DFT results

α-quartz SiO2 (space group P3221) was studied in PBE, where its arithmetic mean of the Voigt and Reuss shear moduli equals 42.46 GPa, its polycrystalline Young's modulus (Hill) equals 95.54 GPa, its C11 equals 86.33 GPa, its C12 equals 14.33 GPa and its C13 equals 19.32 GPa. Experiment gives it a shear modulus of 29.47 GPa (quartz, single crystal, effective shear modulus of the quartz crystal microbalance plate, not an isotropic average), a Young's modulus of 76 GPa (quartz, single crystal, whisker, along whisker axis), a C11 of 86.6 GPa (α (trigonal), single crystal, 298 K), a C12 of 7.09 GPa (α quartz, single crystal) and a C13 of 12 GPa (α-quartz, single crystal, 293 K, ultrasonic). Within SevenNet-0 (machine-learned potential), TiMnO₄ (space group Cmmm) is found to have an arithmetic mean of the Voigt and Reuss shear moduli of 80.13 GPa and a polycrystalline Young's modulus (Hill) of 210.6 GPa. Within LDA, PbSnSSe (space group Pmm2) (remark: doubtful) is found to have an arithmetic mean of the Voigt and Reuss shear moduli of 26.02 GPa, a polycrystalline Young's modulus (Hill) of 66.99 GPa, a VRH Poisson's ratio of 0.287, a polycrystalline longitudinal sound velocity of 3.498 km s⁻¹, a S-wave velocity of the polycrystalline material of 1.911 km s⁻¹ and a Debye temperature from elastic constants of 215.7 K. LuOBiS2 (space group P4/nmm) was studied in MACE-MPA-0+D3(BJ) (machine-learned potential), where its arithmetic mean of the Voigt and Reuss shear moduli equals 23.13 GPa, its polycrystalline Young's modulus (Hill) equals 62.15 GPa, its C11 equals 137.5 GPa, its C12 equals 68.58 GPa, its C13 equals 35.59 GPa and its C33 equals 79.17 GPa. Within GFN1-xTB (tight binding), SnPbSi₆ (space group R3m) is found to have an arithmetic mean of the Voigt and Reuss shear moduli of 18.46 GPa, a polycrystalline Young's modulus (Hill) of 48.85 GPa, a C11 of 94.25 GPa, a C12 of 43.00 GPa, a C13 of 19.95 GPa and a C33 of 70.63 GPa. Within PET-OMat-S (machine-learned potential), FeNi₇ (space group Cmmm) is found to have an arithmetic mean of the Voigt and Reuss shear moduli of 96.11 GPa and a polycrystalline Young's modulus (Hill) of 245.4 GPa. InGa₃N₃As (space group P3m1) was studied in PET-OMat-S (machine-learned potential), where its arithmetic mean of the Voigt and Reuss shear moduli equals 52.70 GPa, its polycrystalline Young's modulus (Hill) equals 135.9 GPa, its C11 equals 169.7 GPa, its C12 equals 72.91 GPa, its C13 equals 66.73 GPa and its C33 equals 218.0 GPa. wurtzite SiC (starting from the wurtzite structure) was studied in LDA, where its arithmetic mean of the Voigt and Reuss shear moduli equals 189.7 GPa, its polycrystalline Young's modulus (Hill) equals 445.6 GPa, its C11 equals 517.4 GPa, its C12 equals 113.7 GPa and its C13 equals 58.13 GPa. In experiments on SiC (phase not stated), the shear modulus is 169 GPa (296 K, listed among synthetic fibers). In experiments on SiC (α, P63mc), the Young's modulus is 440 GPa (particles). Within MACE-MPA-0 (machine-learned potential), fcc Al is found to have an arithmetic mean of the Voigt and Reuss shear moduli of 27.57 GPa, a polycrystalline Young's modulus (Hill) of 74.34 GPa, a C11 of 115.0 GPa, a C12 of 65.06 GPa and a C44 of 29.43 GPa. As measured, it has a shear modulus of 25 GPa, a Young's modulus of 70 GPa (fcc), a C11 of 108 GPa (fcc), a C12 of 61.9 GPa and a C44 of 28.2 GPa (fcc, single crystal). ScMg₃ (space group Pm3̄m) (constrained to the ScIn₃ lattice) was studied in PET-OMat-S (machine-learned potential), where its arithmetic mean of the Voigt and Reuss shear moduli equals 16.43 GPa, its polycrystalline Young's modulus (Hill) equals 43.41 GPa, its C11 equals 45.21 GPa, its C12 equals 37.96 GPa, its C44 equals 39.11 GPa and its VRH Poisson's ratio equals 0.321. Within PET-MAD-S 1.6 (machine-learned potential), Rb₄PBr (space group P6̄m2) is found to have an arithmetic mean of the Voigt and Reuss shear moduli of 5.04 GPa, a polycrystalline Young's modulus (Hill) of 13.31 GPa, a C11 of 24.95 GPa, a C12 of 20.35 GPa, a C13 of 3.87 GPa and a C33 of 16.22 GPa. Zr₄CoIr₃Sb₄ (space group P4̄3m) was studied in LDA, where its arithmetic mean of the Voigt and Reuss shear moduli equals 79.91 GPa, its polycrystalline Young's modulus (Hill) equals 208.2 GPa, its C11 equals 283.5 GPa, its C12 equals 122.1 GPa and its C44 equals 79.39 GPa.